Calculated properties

With PBEsol on r2SCAN geometries, we obtain for La migration by the vacancy mechanism in Mo3Si in Pm-3n (on Mo's site, paired with a vacancy of Mo) (remark: the same calculation in r2SCAN missed its lab check) a diffusion activation energy at constant vacancy concentration of 1.90 eV.